Calculated properties

Crystal; Symmetry; Method; Formation energy per atom [eV atom⁻¹]
CsTl2MgF5; Immm; DFT-r2SCAN; -2.78
Y3Pd8Cu; R3m; DFT-r2SCAN; -0.67
TlCr3O8; P-3; r2SCAN+U; -1.76
Ba2AgIrO6; Fm-3m; DFT-r2SCAN; -1.66
Sr3PdAl3Si2; P-62m; DFT-r2SCAN; -0.47
TlPuGeO5; P-1; DFT-r2SCAN; -2.14
Na2ZnCoF6; P21/c; r2SCAN+U; -2.71
Ir6In5B2; P-62m; DFT-r2SCAN; -0.27